First-principles data

Task: estimate the BEEF-vdW result for Co6PtNi [C2/m] (+2.4% uniaxial strain along [100]).
Answer: density of states within about 0.2 eV of the Fermi level 1.084 states/eV per atom, spin polarisation near the Fermi level -73.68 % and largest spin moment on one atom 1.719 μB